{"formula": "wurtzite GaN", "sg": "P63mc", "case": "Si on N's site, net spin 1 μB at charge +2 and 2 μB at charge +1, in a metastable form at charge +1", "xc": "r²SCAN + one-dimensional multiphonon theory with HSE06 coupling", "remark": "it has rearranged away from the named sites; one charge is never the lowest (negative U); the same atoms are lower as another defect; a lower electronic state was found; such values missed their lab check badly, and real capture can be far faster", "electron capture cross section by direct multiphonon emission at 300 K for the defect in charge state +2 [cm²]": 5.1e-14}
{"formula": "polar orthorhombic (Pca21) HfO2 with Ti on 6.25% of the cation sites", "case": "Hf30Ti2O64 SQS (one configuration), (111) film, in-plane strain -2% biaxial, single domain, long axis labelled 1, polarization axis labelled 3 with its sense taken from the fluorite parent", "xc": "r²SCAN", "remark": "not checked against measurements", "piezoelectric modulus e33 [C/m²]": -1.57, "piezoelectric modulus e31 [C/m²]": -1.65, "piezoelectric modulus e32 [C/m²]": -1.66, "piezoelectric modulus e15 [C/m²]": -0.27, "piezoelectric modulus e24 [C/m²]": 0.75}
{"formula": "[SnF6]²⁻ dianion in the aqueous phase", "case": "singlet octahedral complex", "xc": "ωB97M-V/SMD//B3LYP-D4 with no outer waters", "HOMO energy level (E_HOMO) [eV]": -12.109, "LUMO energy (may be a diffuse state) [eV]": 0.541, "ΔG_solv (implicit solvent) [kJ mol⁻¹]": -820.1, "molecular dipole moment referenced to the center of mass [D]": 0.01}
{"formula": "the reaction CH3* → CH2* + H* on Si-terminated tetragonal WSi2(112)", "xc": "harmonic transition-state theory on r²SCAN+rVV10//rev-vdW-DF2", "remark": "the same calculation in rev-vdW-DF2 missed its lab check on barriers; the surface itself rearranges", "log₁₀ of the forward rate constant kf (s⁻¹) at 200 °C": -3.0, "log₁₀ of the forward rate constant kf (s⁻¹) at 300 °C": -0.4, "log₁₀ of the forward rate constant kf (s⁻¹) at 400 °C": 1.5, "lg(k_rev/s⁻¹) at 300 °C, site-normalised, unit coverages": 2.8}
{"formula": "isolated Sn atom on substrate-free 1H-WS2 single layer with two side-by-side through-thickness S divacancies", "xc": "HSE06+rVV10 on r²SCAN+rVV10 geometries", "remark": "the same calculation in r2SCAN+rVV10 missed its lab check; a lower state that displaces an atom of the sheet isn't counted", "E_bind at the most favourable binding site, free-atom reference, positive when bound [eV]": 3.73, "energy of the lowest-energy site referenced to the adatom on the pristine sheet [eV]": -2.75}
{"formula": "gas-phase electron-impact dissociative ionization e + ClO2F → ClO2⁺ + F + 2e", "xc": "r²SCAN-D4//ωB97X-D3(BJ)", "remark": "not checked against measurements", "thermodynamic threshold (T = 0 K) [eV]": 12.82}
{"formula": "the gas-phase reaction InCp + H2O → In(OH) + CpH", "xc": "PBE0-D3(BJ)", "modulus of the imaginary harmonic frequency of the transition structure [cm-1]": 883, "O···H separation in the TS structure for the bond undergoing scission [Å]": 1.362, "In···C separation in the TS structure for the bond undergoing scission [Å]": 3.507, "C···H separation in the TS structure for the nascent bond [Å]": 1.296, "In···O separation in the TS structure for the nascent bond [Å]": 2.164}
{"formula": "gas-phase negative ion formation via e⁻ + RhCl(CO) → Rh(CO)⁻ + Cl", "xc": "PBE0-D3(BJ)//ωB97X-D3(BJ)", "remark": "not checked against measurements; a ground state's spin is unsure", "thermodynamic threshold (T = 0 K) [eV]": 2.23}
{"formula": "H-covered Si(001)-2×1", "case": "reaction SiH2(g) + H* → SiH3* (insertion in a surface bond) at a surface Si atom, 2.36 nm² cell", "xc": "r²SCAN+rVV10", "remark": "a structure isn't fully relaxed", "ZPE contribution to the overall reaction energy, from the separated reactants to the product [eV]": 0.15}
{"formula": "gaseous CH3CF2CH3", "case": "name: 2,2-difluoropropane", "xc": "binary-encounter-Bethe (BEB) theory on Hartree-Fock orbitals with an ωB97M-V threshold", "maximum total EI cross section [Å²]": 8.72}
{"formula": "β-Ga2O3:Ti (C2/m) with [Ti] = 1.6×10²¹ cm⁻³ (4.17% of the Ga sites)", "case": "ordered neutral dopants, site CN = 6 (O neighbors), undoped-host lattice (r2SCAN), site sym. m, w/o SOC", "xc": "HSE06 on r²SCAN geometries", "remark": "not checked against measurements", "EV(doped) − EV(undoped) with the host cores aligned [eV]": -0.008, "unfolded spectral weight of the valence band maximum [%]": 99, "Ti-projected weight of the valence-band edge [%]": 0.1, "VB edge exchange splitting (minority spin minus majority spin) [eV]": -0.003, "host-core-aligned shift of the conduction band minimum (CBM) with doping [eV]": 0.131, "spectral weight retained by the conduction band edge [%]": 97}
{"formula": "SiON wet-etch step in which H3PO4 cleaves the Si-N bond of the model cluster Si(NHSiH3)(OSiH3)(OH)-NHSiH3 in water", "case": "3 extra explicit H2O, [etchant] = 1 M, associative alternative to the lowest pathway found", "xc": "ωB97M-V/C-PCM//B3LYP-D4", "remark": "this method missed its lab check; ωB97M-V's Si-N barriers are far below those from measured etch rates", "ΔG‡(25 °C, largest rise from reactants or any earlier minimum) [kJ mol⁻¹]": 53.8}